Calculations on F_Te in GaTeCl [#58] with r2SCAN+rVV10 with HSE06 band edges (remark: further charges may be stable) yield a zero-phonon line for electron capture in charge state +1 of 1.64 eV, a relaxation energy for electron capture in charge state +1 of 1.08 eV, a mean phonon energy ħω for electron capture at q = +1 of 13 meV, a HR factor S, lower limit (e⁻ capture, charge state +1) of 83.7 and a classical ΔEb for nonradiative electron capture at charge +1 of 0.07 eV.